DFT results

- CoNiSb (P4/nmm): r2SCAN + spin-orbit coupling magnetic anisotropy constant 1.54 MJ/m³, magnetic anisotropy energy 0.44 meV per magnetic atom
- CaCo2AsP (I4mm): r2SCAN + spin-orbit coupling magnetic anisotropy constant -0.30 MJ/m³, magnetic anisotropy energy -0.070 meV per magnetic atom
- Al₂VF₉ (aluminum vanadium fluoride) (P3̄m1): r2SCAN + spin-orbit coupling magnetic anisotropy constant -0.17 MJ/m³, magnetic anisotropy energy -0.16 meV per magnetic atom
- Co2NiIr3 (Cmmm): r2SCAN + spin-orbit coupling magnetic anisotropy constant 5.34 MJ/m³, magnetic anisotropy energy 0.84 meV per magnetic atom
- intermetallic Pd₅Pt₄Ag (P4/mmm): r2SCAN + spin-orbit coupling magnetic anisotropy constant 0.71 MJ/m³, magnetic anisotropy energy 0.096 meV per magnetic atom, magnetic anisotropy field 8.8 T, magnetic hardness parameter 4.64, bound on the energy product 8 kJ/m³
- intermetallic SrRh₂Cu (R3m): r2SCAN + spin-orbit coupling magnetic anisotropy constant -0.0053 MJ/m³, magnetic anisotropy energy -0.0014 meV per magnetic atom
- intermetallic NiPt₆Al (Fmmm): r2SCAN + spin-orbit coupling magnetic anisotropy constant 5.21 MJ/m³, magnetic anisotropy energy 3.8 meV per magnetic atom, magnetic anisotropy field 65 T, magnetic hardness parameter 12.71, bound on the energy product 8 kJ/m³
- intermetallic MnCo₃ (Immm): r2SCAN + spin-orbit coupling magnetic anisotropy constant 0.32 MJ/m³, magnetic anisotropy energy 0.023 meV per magnetic atom, magnetic anisotropy field 0.35 T, magnetic hardness parameter 0.28, bound on the energy product 547 kJ/m³
- La₂Fe₂B₂C (C2/m): r2SCAN + spin-orbit coupling magnetic anisotropy constant 0.026 MJ/m³, magnetic anisotropy energy 0.0088 meV per magnetic atom
- MnSnBr₄ (manganese tin bromide) (C2/m): r2SCAN + spin-orbit coupling magnetic anisotropy constant 0.0003 MJ/m³, magnetic anisotropy energy 0.0004 meV per magnetic atom
- Nb₄FeGe (niobium iron germanide) (P4/mcc): r2SCAN + spin-orbit coupling magnetic anisotropy constant 0.11 MJ/m³, magnetic anisotropy energy 0.067 meV per magnetic atom
- CaFeSi₃ (calcium iron silicide) (I4mm): r2SCAN + spin-orbit coupling magnetic anisotropy constant 0.15 MJ/m³, magnetic anisotropy energy 0.073 meV per magnetic atom